Calculated properties

Formula & Symmetry & Case & Theory & Frequency below which heat is carried in 100 nm grains (50%) [cm-1] & Frequency below which heat is carried in 100 nm grains (90%) [cm-1] \\
\hline
CuTi$_2$O$_{10}$P$_2$ & No. 14 & at 600 K & r²SCAN & 85 & 437 \\